{"compound": "reaction Rh(C2H4)2(Cp)* + H* → Rh(C2H4)2* + CpH* on Rh(211)", "method": "harmonic transition-state theory on rev-vdW-DF2", "remark": "this method missed its lab check on barriers; only an estimate, as no saddle converged", "log10(kf/s⁻¹) at 200 °C, per site at unit coverages": 5.5, "log10(kf/s⁻¹) at 300 °C, per site at unit coverages": 6.9, "log10(kf/s⁻¹) at 400 °C, per site at unit coverages": 7.9}
{"compound": "cyclo[CCH(O)CHCHCHCH](ads) + O(ads) → cyclo[CCCH(O)CHCHCH](ads) + OH(ads) on Ru(101̄1)", "method": "harmonic transition-state theory on rev-vdW-DF2", "remark": "this method missed its lab check on barriers", "log10(kf/s⁻¹) at 200 °C, per site at unit coverages": -2.6, "log10(kf/s⁻¹) at 300 °C, per site at unit coverages": 0.2, "log10(kf/s⁻¹) at 400 °C, per site at unit coverages": 2.1, "log10 of the site-normalized backward rate constant in s⁻¹ at unit coverages, 300 °C": 4.5}
{"compound": "reaction HCl* → Cl* + H* on Si-terminated tetragonal MoSi2(112) precovered with 3.2 CH per nm²", "system": "simulation cell of 1.24 nm² in the surface plane", "method": "harmonic transition-state theory on optB88-vdW//rev-vdW-DF2", "remark": "the same calculation in rev-vdW-DF2 missed its lab check on clean surfaces' barriers", "log10 of the rate constant of the forward reaction in s⁻¹ at 200 °C": 11.9, "log10 of the rate constant of the forward reaction in s⁻¹ at 300 °C": 11.8, "log10 of the rate constant of the forward reaction in s⁻¹ at 400 °C": 11.8, "log10 of the site-normalized backward rate constant in s⁻¹ at unit coverages, 300 °C": -5.9}
{"compound": "reaction Ti(CH3CH(CH3)O)3(CH3C(CH3)O)* → Ti(CH3CH(CH3)O)3* + CH3C(CH3)O* on Al-terminated Al3Ti(110)", "method": "harmonic transition-state theory on RPBE//rev-vdW-DF2", "log10 of the rate constant of the forward reaction in s⁻¹ at 200 °C": 3.8, "log10 of the rate constant of the forward reaction in s⁻¹ at 300 °C": 5.5, "log10 of the rate constant of the forward reaction in s⁻¹ at 400 °C": 6.7, "log10 of the site-normalized backward rate constant in s⁻¹ at unit coverages, 300 °C": 3.9}
{"compound": "*HCHO → *CH₂ + *O on the Al/Co-terminated CoAl(110) facet", "method": "harmonic transition-state theory on r2SCAN+rVV10//rev-vdW-DF2", "remark": "the same calculation in rev-vdW-DF2 missed its lab check on barriers; the slab's lower magnetic state isn't used", "log10 of the rate constant of the forward reaction in s⁻¹ at 200 °C": 6.8, "log10 of the rate constant of the forward reaction in s⁻¹ at 300 °C": 7.9, "log10 of the rate constant of the forward reaction in s⁻¹ at 400 °C": 8.7, "log10 of the site-normalized backward rate constant in s⁻¹ at unit coverages, 300 °C": 0.8, "log10 of the reactive sticking probability at 300 °C": 0.0}
{"compound": "the reaction Ru(C2H4)Cl3* → RuCl3* + C2H4* on Al-terminated RuAl(100)", "method": "harmonic transition-state theory on r2SCAN+rVV10//rev-vdW-DF2", "remark": "the same calculation in rev-vdW-DF2 missed its lab check on barriers; the program warned about an electronic state", "log10 of the rate constant of the forward reaction in s⁻¹ at 200 °C": -3.0, "log10 of the rate constant of the forward reaction in s⁻¹ at 300 °C": 0.1, "log10 of the rate constant of the forward reaction in s⁻¹ at 400 °C": 2.2}
{"compound": "TaN(101̄1) surface reaction Ta(NH)Cl₃* → Ta(NH)Cl₂* + Cl* (ε phase, N-terminated slab)", "method": "harmonic transition-state theory on RPBE//rev-vdW-DF2", "remark": "no saddle, as the path falls straight to the products", "log10 of the rate constant of the forward reaction in s⁻¹ at 200 °C": 11.1, "log10 of the rate constant of the forward reaction in s⁻¹ at 300 °C": 11.4, "log10 of the rate constant of the forward reaction in s⁻¹ at 400 °C": 11.6, "log10 of the site-normalized backward rate constant in s⁻¹ at unit coverages, 300 °C": 3.4}
{"compound": "reaction Mo(N(CH3)2)(NH3)* → Mo(N(CH3)2)(NH2)* + H* on Mo/N-terminated β-Mo2N(001)", "method": "harmonic transition-state theory on r2SCAN+rVV10//rev-vdW-DF2", "remark": "the same calculation in rev-vdW-DF2 missed its lab check on barriers", "log10 of the rate constant of the forward reaction in s⁻¹ at 200 °C": 6.6, "log10 of the rate constant of the forward reaction in s⁻¹ at 300 °C": 7.6, "log10 of the rate constant of the forward reaction in s⁻¹ at 400 °C": 8.3, "log10 of the site-normalized backward rate constant in s⁻¹ at unit coverages, 300 °C": -2.8}
{"compound": "the reaction Al(CH3)2* + MoOCl3* → Al(CH3)2Cl* + MoOCl2* on Mo(110)", "method": "harmonic transition-state theory on RPBE//rev-vdW-DF2", "remark": "further bonds break past the saddle", "log10(kf/s⁻¹) at 200 °C, per site at unit coverages": 10.4, "log10(kf/s⁻¹) at 300 °C, per site at unit coverages": 10.7, "log10(kf/s⁻¹) at 400 °C, per site at unit coverages": 10.9, "log10 of the site-normalized backward rate constant in s⁻¹ at unit coverages, 300 °C": 11.0}
{"compound": "(CH₃)₂NNH₂(a) → N(CH₃)₂(a) + NH₂(a), TiN(100), N/Ti termination", "method": "harmonic transition-state theory on r2SCAN+rVV10//rev-vdW-DF2", "remark": "the same calculation in rev-vdW-DF2 missed its lab check on barriers", "log10 of the rate constant of the forward reaction in s⁻¹ at 200 °C": 9.1, "log10 of the rate constant of the forward reaction in s⁻¹ at 300 °C": 9.8, "log10 of the rate constant of the forward reaction in s⁻¹ at 400 °C": 10.3, "log10 of the site-normalized backward rate constant in s⁻¹ at unit coverages, 300 °C": -7.4, "log10 of the reactive sticking probability at 300 °C": 0.0}
{"compound": "reaction Al(CH3CH(CH2)CH3)(hfac)* → Al(hfac)* + CH3CH(CH2)CH3* on Al-terminated θ-CuAl2(001)", "system": "hfac: hexafluoroacetylacetonate", "method": "harmonic transition-state theory on r2SCAN+rVV10//rev-vdW-DF2", "remark": "the same calculation in rev-vdW-DF2 missed its lab check on barriers", "log10 of the rate constant of the forward reaction in s⁻¹ at 200 °C": -1.3, "log10 of the rate constant of the forward reaction in s⁻¹ at 300 °C": 1.2, "log10 of the rate constant of the forward reaction in s⁻¹ at 400 °C": 3.0, "log10 of the site-normalized backward rate constant in s⁻¹ at unit coverages, 300 °C": 9.0}
{"compound": "reaction Ir(MeCp)(chd)* + O* → Ir(MeCp)* + cyclo[CH(O)CHCH2CH2CHCH]* on Ir(211)", "system": "chd: 1,3-cyclohexadiene", "method": "harmonic transition-state theory on rev-vdW-DF2", "remark": "this method missed its lab check on barriers; a much lower path may exist; only an estimate, as no saddle converged", "log10(kf/s⁻¹) at 200 °C, per site at unit coverages": -17.5, "log10(kf/s⁻¹) at 300 °C, per site at unit coverages": -12.1, "log10(kf/s⁻¹) at 400 °C, per site at unit coverages": -8.3, "log10 of the site-normalized backward rate constant in s⁻¹ at unit coverages, 300 °C": -10.9}
{"compound": "reaction COOH* → CO* + OH* on Si-terminated MnP-type RhSi(011) (axes b < a < c)", "method": "harmonic transition-state theory on r2SCAN+rVV10//rev-vdW-DF2", "remark": "the same calculation in rev-vdW-DF2 missed its lab check on barriers; the saddle is mainly another motion than the bond's breaking", "log10 of the rate constant of the forward reaction in s⁻¹ at 200 °C": 3.2, "log10 of the rate constant of the forward reaction in s⁻¹ at 300 °C": 5.0, "log10 of the rate constant of the forward reaction in s⁻¹ at 400 °C": 6.2, "log10 of the site-normalized backward rate constant in s⁻¹ at unit coverages, 300 °C": -4.2}
{"compound": "SiH₂Cl* dissociation to SiH₂* + Cl* at the (110) surface of tungsten", "method": "harmonic transition-state theory on r2SCAN+rVV10//rev-vdW-DF2", "remark": "the same calculation in rev-vdW-DF2 missed its lab check on barriers", "log10 of the rate constant of the forward reaction in s⁻¹ at 200 °C": 8.6, "log10 of the rate constant of the forward reaction in s⁻¹ at 300 °C": 9.4, "log10 of the rate constant of the forward reaction in s⁻¹ at 400 °C": 9.9, "log10 of the site-normalized backward rate constant in s⁻¹ at unit coverages, 300 °C": 1.3}
{"compound": "Ni(C₂H₅)Cl* + H* -> NiCl* + C₂H₆* on Al/Ni-terminated NiAl (110)", "method": "harmonic transition-state theory on rev-vdW-DF2", "remark": "this method missed its lab check on barriers; the saddle is only one stage's, and another may be higher; DFT didn't follow the whole path", "log10(kf/s⁻¹) at 200 °C, per site at unit coverages": 9.2, "log10(kf/s⁻¹) at 300 °C, per site at unit coverages": 9.9, "log10(kf/s⁻¹) at 400 °C, per site at unit coverages": 10.4, "log10 of the site-normalized backward rate constant in s⁻¹ at unit coverages, 300 °C": 7.7}
{"compound": "reaction Ti(CH3CH(CH3)O)2* → Ti(CH3CH(CH3)O)(CH3C(CH3)O)* + H* on Si-terminated C49-TiSi2(021) (axes a < c < b)", "method": "harmonic transition-state theory on rev-vdW-DF2", "remark": "this method missed its lab check on barriers; the surface itself rearranges; the barrier may be too low, as DFT didn't follow the whole path; the saddle is mainly another motion than the bond's breaking", "log10 of the rate constant of the forward reaction in s⁻¹ at 200 °C": 1.5, "log10 of the rate constant of the forward reaction in s⁻¹ at 300 °C": 3.4, "log10 of the rate constant of the forward reaction in s⁻¹ at 400 °C": 4.8, "log10 of the site-normalized backward rate constant in s⁻¹ at unit coverages, 300 °C": -0.2}
{"compound": "the reaction CH2CH* + O* → CH2C* + OH* on Pt(111)", "method": "harmonic transition-state theory on RPBE//rev-vdW-DF2", "log10(kf/s⁻¹) at 200 °C, per site at unit coverages": 0.2, "log10(kf/s⁻¹) at 300 °C, per site at unit coverages": 2.5, "log10(kf/s⁻¹) at 400 °C, per site at unit coverages": 4.2, "log10 of the site-normalized backward rate constant in s⁻¹ at unit coverages, 300 °C": 0.0}
{"compound": "elementary step cyclo[CH(SiI)CHCHCHCH]_ads → Cp_ads + SiI_ads at the silicon-terminated NiSi₂(111) surface", "method": "harmonic transition-state theory on r2SCAN+rVV10//rev-vdW-DF2", "remark": "the same calculation in rev-vdW-DF2 missed its lab check on barriers", "log10 of the rate constant of the forward reaction in s⁻¹ at 200 °C": 8.2, "log10 of the rate constant of the forward reaction in s⁻¹ at 300 °C": 9.3, "log10 of the rate constant of the forward reaction in s⁻¹ at 400 °C": 10.0, "log10 of the site-normalized backward rate constant in s⁻¹ at unit coverages, 300 °C": 10.2}
{"compound": "cleavage of bromine from surface-bound SiBr₂, with SiBr and Br both staying adsorbed, on NbSi₂(101̄2) terminated by silicon", "method": "harmonic transition-state theory on rev-vdW-DF2", "remark": "this method missed its lab check on barriers", "log10 of the rate constant of the forward reaction in s⁻¹ at 200 °C": 11.8, "log10 of the rate constant of the forward reaction in s⁻¹ at 300 °C": 11.9, "log10 of the rate constant of the forward reaction in s⁻¹ at 400 °C": 12.0, "log10 of the site-normalized backward rate constant in s⁻¹ at unit coverages, 300 °C": 3.5, "log10 of the reactive sticking probability at 300 °C": 0.0}
{"compound": "CCCC* → 2 C2* on Si-terminated Mo₃Si(110)", "method": "harmonic transition-state theory on RPBE//rev-vdW-DF2", "log10 of the rate constant of the forward reaction in s⁻¹ at 200 °C": 2.4, "log10 of the rate constant of the forward reaction in s⁻¹ at 300 °C": 4.3, "log10 of the rate constant of the forward reaction in s⁻¹ at 400 °C": 5.7, "log10 of the site-normalized backward rate constant in s⁻¹ at unit coverages, 300 °C": 2.6}
{"compound": "NH* + O* → OH* + N* step on the Al/Ir-terminated (110) facet of IrAl", "method": "harmonic transition-state theory on r2SCAN+rVV10//rev-vdW-DF2", "remark": "the same calculation in rev-vdW-DF2 missed its lab check on barriers", "log10(kf/s⁻¹) at 200 °C, per site at unit coverages": -4.4, "log10(kf/s⁻¹) at 300 °C, per site at unit coverages": -1.4, "log10(kf/s⁻¹) at 400 °C, per site at unit coverages": 0.8, "log10 of the site-normalized backward rate constant in s⁻¹ at unit coverages, 300 °C": 4.7}
{"compound": "PH₃_ads → PH₂_ads + H_ads step on the Ru/Si-terminated surface of CsCl-type RuSi(110)", "method": "harmonic transition-state theory on r2SCAN+rVV10//rev-vdW-DF2", "remark": "the same calculation in rev-vdW-DF2 missed its lab check on barriers; the saddle is mainly another motion than the bond's breaking", "log10 of the rate constant of the forward reaction in s⁻¹ at 200 °C": 9.4, "log10 of the rate constant of the forward reaction in s⁻¹ at 300 °C": 9.8, "log10 of the rate constant of the forward reaction in s⁻¹ at 400 °C": 10.1, "log10 of the site-normalized backward rate constant in s⁻¹ at unit coverages, 300 °C": 8.5, "log10 of the reactive sticking probability at 300 °C": 0.0}
{"compound": "the reaction cyclo[CH2CH2CH2CH2CH2CH2]* → cyclo[CH2CH2CH2CH2CH2CH]* + H* on Ni(111)", "method": "harmonic transition-state theory on r2SCAN+rVV10//rev-vdW-DF2", "remark": "the same calculation in rev-vdW-DF2 missed its lab check on barriers", "log10 of the rate constant of the forward reaction in s⁻¹ at 200 °C": 4.9, "log10 of the rate constant of the forward reaction in s⁻¹ at 300 °C": 6.2, "log10 of the rate constant of the forward reaction in s⁻¹ at 400 °C": 7.1, "log10 of the site-normalized backward rate constant in s⁻¹ at unit coverages, 300 °C": 8.3, "log10 of the reactive sticking probability at 300 °C": -2.8}
{"compound": "Al(C₂H₅)₃(ads) + TiCl₄(ads) → Al(C₂H₅)₃Cl(ads) + TiCl₃(ads) on Al-terminated γ-TiAl(110)", "method": "harmonic transition-state theory on r2SCAN+rVV10//rev-vdW-DF2", "remark": "the same calculation in rev-vdW-DF2 missed its lab check on barriers; the slab's lower magnetic state isn't used", "log10(kf/s⁻¹) at 200 °C, per site at unit coverages": -0.1, "log10(kf/s⁻¹) at 300 °C, per site at unit coverages": 2.4, "log10(kf/s⁻¹) at 400 °C, per site at unit coverages": 4.1}
{"compound": "Co(CO)₂(NO)(a) → Co(CO)₂(a) + NO(a), CoSi(100), Co/Si termination", "method": "harmonic transition-state theory on rev-vdW-DF2", "remark": "this method missed its lab check on barriers; no saddle was found on the path", "log10 of the rate constant of the forward reaction in s⁻¹ at 200 °C": 11.1, "log10 of the rate constant of the forward reaction in s⁻¹ at 300 °C": 11.7, "log10 of the rate constant of the forward reaction in s⁻¹ at 400 °C": 12.1, "log10 of the site-normalized backward rate constant in s⁻¹ at unit coverages, 300 °C": 10.8}
{"compound": "the reaction SiCl2I* → SiCl2* + I* on Ni/Si-terminated NiSi(111)", "method": "harmonic transition-state theory on RPBE//rev-vdW-DF2", "log10 of the rate constant of the forward reaction in s⁻¹ at 200 °C": 11.3, "log10 of the rate constant of the forward reaction in s⁻¹ at 300 °C": 11.5, "log10 of the rate constant of the forward reaction in s⁻¹ at 400 °C": 11.7, "log10 of the site-normalized backward rate constant in s⁻¹ at unit coverages, 300 °C": 5.1}
{"compound": "TiBr₂(ads) → TiBr(ads) + Br(ads) on TiSi(210) (Si termination, b < c < a setting)", "method": "harmonic transition-state theory on r2SCAN+rVV10//rev-vdW-DF2", "remark": "the same calculation in rev-vdW-DF2 missed its lab check on barriers; the saddle has no imaginary mode on a rigid slab", "log10 of the rate constant of the forward reaction in s⁻¹ at 200 °C": 3.3, "log10 of the rate constant of the forward reaction in s⁻¹ at 300 °C": 5.2, "log10 of the rate constant of the forward reaction in s⁻¹ at 400 °C": 6.4, "log10 of the site-normalized backward rate constant in s⁻¹ at unit coverages, 300 °C": 13.1}